{"formula": "Ni3Sn", "sg": "R-3m", "xc": "r²SCAN", "net magnetization [μB/atom]": 0.4}
{"formula": "CuCr2S4", "sg": "Fd-3m", "case": "started as Fd-3m", "observed": "saturation moment per atom 0.654 μB (normal spinel)", "xc": "MS2", "net magnetization [μB/atom]": 0.7}
{"formula": "LaMnZn2", "sg": "P4/mmm", "case": "-3% uniaxial strain along [100], other dimensions held", "xc": "DFT-LDA", "net magnetization [μB/atom]": 0.8}
{"formula": "Li2HfVO4", "sg": "P4/mmm", "xc": "WC", "net magnetization [μB/atom]": 0.2}
{"formula": "cubic perovskite potassium nickel trifluoride", "case": "+1.5% biaxial strain in the (001) plane", "xc": "GGA-PBE", "net magnetization [μB/atom]": 0.0}
{"formula": "CdCl2-type CoCl2", "sg": "R-3m", "case": "+0.8% uniaxial strain along [11-20]", "xc": "HSE", "net magnetization [μB/atom]": 1.0}
{"formula": "InCrO3", "sg": "Pna21", "xc": "r2SCAN+rVV10", "net magnetization [μB/atom]": 0.6}
{"formula": "RuCo", "sg": "Pm-3m", "xc": "vdW-DF-cx", "net magnetization [μB/atom]": 0.8}
{"formula": "Sr2ZrVO6", "sg": "P4/mmm", "xc": "optB86b-vdW+U", "net magnetization [μB/atom]": 0.1}
{"formula": "manganese orthotellurate", "sg": "R-3", "case": "+1% biaxial strain in the (0001) plane", "xc": "GGA-PBE", "remark": "not the ground state", "net magnetization [μB/atom]": 1.5}
{"formula": "2H-BaMnO3", "sg": "P63/mmc", "case": "-0.75% biaxial strain in the (0001) plane", "xc": "GGA-PBEsol", "net magnetization [μB/atom]": 0.6}
{"formula": "WVS3Se", "sg": "P3m1", "xc": "HSE03", "net magnetization [μB/atom]": 0.2}
{"formula": "WVSeTe3", "sg": "P3m1", "case": "+2.4% biaxial strain in the (0001) plane, other dimensions held", "xc": "r²SCAN", "net magnetization [μB/atom]": 0.2}
{"formula": "LiEuRh", "sg": "Pnma", "xc": "PBE+U", "net magnetization [μB/atom]": 2.3}
{"formula": "Mn3Cd3O8", "sg": "C2/m", "case": "-0.75% uniaxial strain along [010]", "xc": "GGA-PBEsol", "net magnetization [μB/atom]": 0.7}
{"formula": "europium monoxide", "sg": "Fm-3m", "case": "-0.5% uniaxial strain along [111]", "observed": "unstrained EuO (NaCl type, Fm-3m): saturation moment per atom 3.5 μB (0 K)", "xc": "PBE+U", "net magnetization [μB/atom]": 3.5}
{"formula": "CoNi2Cu2", "sg": "R3m", "case": "+1.5% biaxial strain in the (0001) plane, other dimensions held", "xc": "GGA-PBEsol", "net magnetization [μB/atom]": 0.5}
{"formula": "TaMnRuAl", "sg": "F-43m", "xc": "vdW-DF-cx", "net magnetization [μB/atom]": 0.2}
{"formula": "V3MoO6", "sg": "R3", "case": "on the lattice of Nb3MoO6", "xc": "GGA-PBEsol", "remark": "doubtful", "net magnetization [μB/atom]": 0.3}
{"formula": "FeNiCl4", "sg": "Cmmm", "xc": "optB88-vdW", "net magnetization [μB/atom]": 0.4}
{"formula": "Ru4N3", "sg": "I4/mmm", "case": "on the lattice of Nb4N3", "xc": "DFT-LDA", "net magnetization [μB/atom]": 0.0}
{"formula": "Fe2CuPt3Ni2", "sg": "Pmmm", "xc": "rVV10", "remark": "not the ground state", "net magnetization [μB/atom]": 1.0}
{"formula": "Co2NiAl", "sg": "Pmmm", "case": "on the lattice of Co2PtAl", "xc": "GGA-PBE", "net magnetization [μB/atom]": 0.8}
{"formula": "iron monosilicide", "sg": "P6_3/mmc", "case": "started as wurtzite", "observed": "FeSi (phase not stated): saturation moment per atom 0.1 μB (5 K, disordered alloy, per Fe atom, magnetisation measurements)", "xc": "TPSS", "net magnetization [μB/atom]": 0.8}
{"formula": "Co3ZnF8", "sg": "P2/m", "case": "+1.5% uniaxial strain along [010]", "xc": "WC", "net magnetization [μB/atom]": 0.8}
{"formula": "SrBeTiPb2", "sg": "P4/nmm", "case": "+1.5% biaxial strain in the (001) plane, other dimensions held", "xc": "GGA-PBEsol", "remark": "doubtful", "net magnetization [μB/atom]": 0.3}
{"formula": "MnCo4Ni3", "sg": "P-4m2", "xc": "GGA-PBE", "net magnetization [μB/atom]": 1.4}
{"formula": "Sr3VMnO8", "sg": "R3m", "case": "+1% biaxial strain in the (0001) plane", "xc": "GGA-PBEsol", "net magnetization [μB/atom]": 0.2}
{"formula": "DyBi2O4Br", "sg": "P4/mmm", "xc": "rSCAN", "net magnetization [μB/atom]": 0.6}
{"formula": "Co10Pd5Ni", "sg": "Pm", "xc": "r2SCAN+rVV10", "net magnetization [μB/atom]": 1.4}
{"formula": "Cr2VTe4", "sg": "C2/m", "case": "-3% biaxial strain in the (001) plane, other dimensions held", "xc": "GGA-PBEsol", "net magnetization [μB/atom]": 1.0}
{"formula": "Cs4CuMnF8", "sg": "I4/mcm", "xc": "r²SCAN", "net magnetization [μB/atom]": 0.4}